Si, titanium substitutional (Ti_Si), charge -1, spin 1/2, about D2d symmetry, nucleus: Si with 4 Si at 2.35 to 2.36 Å, 5.95 Å from the atom with the most spin, mean of 4 alike
functional: PBEsol on HSE06 geometries
remark: sensitive to the k-mesh
spin-up minus spin-down electron count in the atom's Voronoi cell: 0.002 electrons

electron-induced dipolar dissociation of gaseous HfFCl2 into Cl⁻ and HfFCl⁺
functional: B2GP-PLYP-D3(BJ)//ωB97X-D3(BJ)
remark: not checked against measurements
thermochemical onset at 0 K: 9.23 eV

monoclinic Ga2O3, gallium vacancy next to fluorine substituting for oxygen (V_Ga–F_O), charge -2, on the Ga site with 4 O at 1.84 to 1.87 Å, the Ga site with 4 O at 1.84 to 1.87 Å, the Ga site with 4 O at 1.84 to 1.87 Å and the O site with 3 Ga at 1.84 to 1.94 Å, atom: Ga with 6 O at 1.92 to 2.04 Å, part of the defect
functional: HSE06 ΔSCF on r²SCAN geometries
remark: such values missed their lab check, which had only other elements
Ga 2p XPS chemical shift vs. the mean of all gallium sites in the defect-free crystal: -0.83 eV

wurtzite GaN containing 66.7 at.% scandium relative to total cations, stress-free, one quasi-random Sc32Ga16N48 cell
functional: r2SCAN meta-GGA
a-axis lattice constant: 3.550 angstrom
lattice parameter c: 4.672 angstrom

InGaZnO4 in the amorphous state, O atom (bonded to 1 In, 1 Ga and 1 Zn; to 1 In, 1 Ga and 2 Zn without the defect; 1.64 Å from the defect) at interstitial H (charge -1; as a hydroxyl; nearest metals Zn at 2.2 Å, Zn at 2.4 Å, In at 2.8 Å, Ga at 2.9 Å and Zn at 3.1 Å)
functional: r2SCAN meta-GGA
remark: not checked against measurements; a learned potential made the glass; metals trap two of the electrons, and in HSE06 such forms are almost never as stable as charge +1; includes a lasting rearrangement of the glass; without the cell's charged background, about 0.2 eV higher per unit of positive charge; with the core hole its sign may differ
initial-state O 1s binding energy relative to the average for oxygen in the defect-free film: 0.17 eV
initial-state O 1s core-level binding energy shift relative to the same atom in the defect-free structure: 0.38 eV

second transition state in the aqueous oxidation of the Ge-H bond of Ge(OH)3-H by peracetic acid, 3 further explicit waters, etchant at 1 mol/L, multistep oxidation; at this point: H-O forms, Ge-H breaks and O-O breaks
functional: ωB97M-V/SMD//B3LYP-D4
remark: probably too high, as this functional overestimates saddles with a long O-O bond
bond order (Wiberg) of the Ge–H linkage to the departing fragment: 0.55
charge of the central Ge in Knizia's intrinsic atomic orbital scheme: 1.55 e
IAO atomic charge on the departing H atom: -0.02 e

monoclinic ZrO2, silicon substituting for zirconium (Si_Zr), charge -1, spin 1/2, about C1 symmetry, nucleus: Zr with 7 O at 2.04 to 2.28 Å, 3.46 Å from the atom with the most spin
functional: HSE06 hybrid DFT
⁹¹Zr quadrupole coupling constant CQ: -18.3 MHz
quadrupolar asymmetry parameter ηQ: 0.67
spin-up minus spin-down electron count in the atom's Voronoi cell: 0.011 electrons
s-projected spin magnetization within the atom's PAW sphere: 0.002 electrons
PAW-sphere p spin population of the atom: 0.001 electrons
atomic d spin population ρd (PAW sphere): 0.009 electrons

the gas-phase ion-pair formation e⁻ + GaBr3(C2H4) → GaBr2(C2H4)⁺ + Br⁻ + e⁻
functional: B2GP-PLYP-D3(BJ)//ωB97X-D3(BJ)
remark: not checked against measurements
thermochemical onset at 0 K: 7.20 eV

amorphous HfO2 surface with an OH density of 6.7 nm⁻², reaction O-H* + HfCp(OMe)3 → O-Hf(OMe)3* + CpH (HfCp(OMe)3 = (cyclopentadienyl)trimethoxohafnium) at a full inhibitor layer of bis(dimethylamino)dimethylsilane (bound by SiMe2(NMe2)2 + H* → SiC4H12N* + C2H7N; 1.7 per nm²), 1.19 nm² cell
functional: r²SCAN+rVV10
remark: one patch of a glass that a learned potential made
reacting H-C distance at the transition state: 1.47 angstrom
reacting Hf-O distance at the transition state: 2.19 angstrom
reacting O-H distance at the transition state: 1.22 angstrom
shortest of the 5 reacting Hf–C distances at the transition state: 2.59 angstrom
reacting Hf-C distance at the transition state, longest of 5: 3.92 angstrom

isolated Si⁰–La⁰ atom pair, lowest electronic state found, relative to the separate atoms
functional: scalar-relativistic Hartree-Fock
remark: not checked against measurements
interaction energy at a separation of 0.6 Å: 837.6 eV
interaction energy at a separation of 0.7 Å: 506.3 eV
interaction energy at a separation of 0.8 Å: 321.9 eV
interaction energy at a separation of 0.9 Å: 217.6 eV
interaction energy at a separation of 1 Å: 153.5 eV
interaction energy at a separation of 1.1 Å: 108.8 eV

YAG (Y3Al5O12) [Ia-3d], germanium substituting for yttrium (Ge_Y)
functional: HSE06 hybrid DFT
remark: the host's gap may be too narrow; this method missed its lab check
(−/+) charge transition level above the VBM: 3.24 eV
(−/+) charge transition level below the CBM: 3.05 eV

gas-phase protolysis Rh(C2H4)2Cp + HCOOH → Rh(C2H4)2(HCOO) + CpH
functional: transition-state theory with Eckart tunneling on r²SCAN-D4//ωB97X-D3(BJ)
remark: the same calculation in ωB97M-V missed its lab check on rates; part of the path wasn't followed, so the barrier may be higher
decadic logarithm of the reaction rate constant in cm³ per molecule per second at 100 °C in the high-pressure limit: -26.5
decadic logarithm of the reaction rate constant in cm³ per molecule per second at 200 °C in the high-pressure limit: -24.1
decadic logarithm of the reaction rate constant in cm³ per molecule per second at 300 °C in the high-pressure limit: -22.6
decadic logarithm of the reaction rate constant in cm³ per molecule per second at 400 °C in the high-pressure limit: -21.4

isolated Kr⁰–Ba⁰ atom pair, lowest electronic state found, classical scattering by the repulsive part of the potential, by centre-of-mass energy
functional: scalar-relativistic ωB97M-V
remark: not checked against measurements
momentum-transport cross section for collisions at 100 eV: 6.07 Å²
momentum-transport cross section for collisions at 300 eV: 3.57 Å²
momentum-transport cross section for collisions at 1000 eV: 1.87 Å²
momentum-transport cross section for collisions at 3000 eV: 0.982 Å²

H3O⁺-mediated Si–O bond hydrolysis in Si(OH)2F–OSiH3 (SiO2 cluster model) in aqueous solution, 2 further explicit waters, etchant at 1 mol/L, associative path
functional: r²SCAN-D4/SMD//B3LYP-D4
remark: this method missed its lab check; probably too high, as the hydronium must stay beside the bond
Δ‡G at 25 °C (greatest increase from the reactants or any preceding local minimum): 77.5 kJ/mol
per-bond log10 TST rate (rate in s⁻¹) for 1 M etchant at T = 25 °C: -0.8

splitting of CH2CCHCCH2* into CH2CCH* + CH2C* on the mixed aluminum/scandium-terminated Al3Sc(111) surface
functional: RPBE//rev-vdW-DF2
remark: not checked against measurements
reaction energy with each species adsorbed separately: 0.19 eV

Mo (110), bare, reaction [O]* + MoCl5 → Cl* + [O]MoCl4 at a full inhibitor layer of butanoic acid (bound by nPrCOOH → C4H7O* + O* + ½ H2; 3.9 per nm²), 1.54 nm² cell, gas at 10 Pa
functional: transition-state theory on optB88-vdW//r²SCAN+rVV10
remark: not checked against measurements; the adsorbed precursor is ionized, so this holds only at about one per cell; with estimated vibrations
log10 of net reaction events per site per second at 250 °C, disregarding competing reactions: 1.6
log10 of net reaction events per site per second at 400 °C, disregarding competing reactions: 1.0
log10 of net reaction events per site per second at 550 °C, disregarding competing reactions: 0.7